First-principles data

| crystal | space group | system | functional | remark | result |
|---|---|---|---|---|---|
| Co2Ti2Dy | I4/mmm, tetragonal | - | SevenNet-0 (machine-learned potential) | doubtful: it relaxed to a cell whose proportions differ from the given one's by over 8% | bulk modulus 129 GPa |
| WInAlO6 | P312, trigonal | -1% biaxial strain in the (10-10) plane | PBE0 | - | calculated band gap 4.45 eV |
| Ga2CaO4 | P2_1, monoclinic | - | r²SCAN+D4 | - | mean electron effective mass 0.38 m_e |
| WCaBa2O6 | C2/m, monoclinic | -1% uniaxial strain along [001] | r2SCAN meta-GGA | - | energy relative to the unstrained cell 0.765 meV/atom; uniaxial stress, positive in tension -1.680 GPa |
| Mn6MgSe5Te2 | R3m, rhombohedral | on the lattice of MgZn6Se5Te2 | DFT (PBEsol) | - | net magnetic moment 2.02 μB/atom |
| Co2TaP2 | P-3m1, trigonal | on the lattice of ZrCo2P2 | vdW-DF3-opt2 | - | calculated band gap 0.00 eV |
| epsilon-Ag3Sn | Pmmn | +1% biaxial strain in the (001) plane | MACE-MPA-0 (machine-learned potential) | - | energy relative to the unstrained cell 0.888 meV/atom; mean in-plane stress, positive in tension 0.730 GPa |
| Ga | Cmcm | at 9 GPa | HSE06 hybrid DFT | - | density of states within about 0.2 eV of the Fermi level 0.273 states/eV per atom; mean Fermi velocity 15.63 10⁵ m/s |
| Ba3Na3AsSb2 | P-62m, hexagonal | - | DFT (PBEsol) | - | mean electron effective mass 0.21 m_e |
| Si2CN4 | Aea2 | - | r²SCAN+D3(BJ)-ATM | - | static dielectric constant 6.3 |
| GaIn2N2As | P3m1, trigonal | - | HSE06 hybrid DFT | - | calculated band gap 0.00 eV |
| TiZn6O8 | Fm-3m, cubic | -1.5% uniaxial strain along [111] | HSE06 hybrid DFT | - | calculated band gap 3.33 eV |
| Zn2SnCs2Te4 | C2/m, monoclinic | - | HSE06 hybrid DFT | - | calculated smallest direct gap 1.480 eV |
| ZrTa2Al4 | I4/mmm | - | SevenNet-0 (machine-learned potential) | - | volume 18.1 Å³/atom |
| Pt5Fe4 | I4/mmm, tetragonal | - | PBEsol+DMFT | - | largest lasting moment of a d shell in the paramagnet 2.522 μB; largest instantaneous moment of a d shell 2.784 μB |
| LiIBr2 | R-3m, rhombohedral | - | rSCAN | - | calculated smallest direct gap 1.044 eV |